HSE06 on r2SCAN geometries predicts that a Zn atom (bonded to 4 O; 3.61 Å from the defect) at interstitial H (charge +1; as a hydroxyl; nearest metals Zn at 2.5 Å, Zn at 2.5 Å, In at 2.7 Å, Ga at 2.9 Å and Zn at 3.0 Å) in amorphous In-Ga-Zn oxide (In:Ga:Zn = 1:3:6) (remark: such values missed their lab check; a learned potential made the glass; the structure isn't a minimum in HSE06) has a C_Q (e²qQ/h) of ⁶⁷Zn of 18.4 MHz.
DFT-r2SCAN predicts that a Zn atom (bonded to 3 O; 3.82 Å from the defect) at interstitial H (charge -1; as H on metal; nearest metals Ga at 1.6 Å, In at 2.2 Å, Zn at 3.5 Å, Zn at 3.8 Å and In at 4.0 Å) in amorphous InGaZnO4 of low density (4.75 g/cm³) (remark: such values missed their lab check; a learned potential made the glass; usually not the lowest form at this charge) has a C_Q (e²qQ/h) of ⁶⁷Zn of 51.3 MHz and an asymmetry parameter of the nuclear quadrupole interaction of 0.47.
LAK on r2SCAN geometries gives a Zn atom (bonded to 4 O; 3.98 Å from the defect) (the higher in coupling of 2 such) at interstitial H (charge +1; as a hydroxyl; nearest metals Zn at 2.3 Å, In at 2.6 Å, In at 2.8 Å, In at 2.9 Å and Zn at 3.2 Å) in indium zinc oxide (amorphous, 1 In per 2 Zn) (remark: such values missed their lab check; a learned potential made the glass) a C_Q (e²qQ/h) of ⁶⁷Zn of 32.5 MHz.
DFT-r2SCAN gives a Zn atom (bonded to 4 O; 3.48 Å from the defect) (the higher in coupling of 2 such) at an O vacancy (charge 0; the missing O was bonded to 2 In and 1 Zn; nearest metals Zn at 1.7 Å, In at 1.9 Å, In at 2.1 Å, In at 3.3 Å and Zn at 3.5 Å) in In-Ga-Zn oxide (amorphous, 2:1:3 metal atomic ratio) (remark: such values missed their lab check; a learned potential made the glass; it may ionize in a larger cell) a C_Q (e²qQ/h) of ⁶⁷Zn of 23.1 MHz and an asymmetry parameter of the nuclear quadrupole interaction of 0.53.
DFT-r2SCAN predicts that a Zn atom (bonded to 4 O; 2.40 Å from the defect) at an O vacancy (charge +2; the missing O was bonded to 1 In and 3 Zn; nearest metals Zn at 2.4 Å, Zn at 2.4 Å, Zn at 2.4 Å, In at 2.6 Å and Zn at 3.1 Å) in In-Ga-Zn oxide (amorphous, 1:1:4 metal atomic ratio) (remark: such values missed their lab check; a learned potential made the glass; includes a lasting rearrangement of the glass) has a C_Q (e²qQ/h) of ⁶⁷Zn of 25.9 MHz and an asymmetry parameter of the nuclear quadrupole interaction of 0.43.
HSE06 on r2SCAN geometries gives a Zn atom (neighbours O at 1.89, 1.95 and 1.99 Å; H at 1.66 Å; nearest metal Zn at 3.10 Å; 1.66 Å from the defect) at an O vacancy holding two H (charge 0; as two H on metals; the missing O was bonded to 4 Zn; nearest metals Zn at 1.7 Å, Zn at 1.8 Å, Zn at 2.8 Å, Zn at 2.9 Å and Zn at 3.7 Å) in amorphous Ga-Zn oxide (Ga:Zn = 1:5) (remark: such values missed their lab check; a learned potential made the glass) a C_Q (e²qQ/h) of ⁶⁷Zn of 15.6 MHz and an asymmetry parameter of the nuclear quadrupole interaction of 0.86.
LAK on r2SCAN geometries predicts that a Zn atom (bonded to 4 O at 1.88 to 2.01 Å) in gallium zinc oxide (amorphous, 5 Ga per 1 Zn) (defect-free, quenched sample 1) (remark: such values missed their lab check; a learned potential made the glass; the sign means little, as η is near 1) has a C_Q (e²qQ/h) of ⁶⁷Zn of -29.8 MHz.
LAK on r2SCAN geometries gives a Zn atom (bonded to 4 O; 2.47 Å from the defect) at an O vacancy (charge +2; the missing O was bonded to 1 In and 3 Zn; nearest metals Zn at 2.3 Å, Zn at 2.3 Å, Zn at 2.5 Å, In at 2.5 Å and Zn at 3.0 Å) in indium zinc oxide (amorphous, 1 In per 1 Zn) (remark: such values missed their lab check; a learned potential made the glass) a C_Q (e²qQ/h) of ⁶⁷Zn of 45.6 MHz.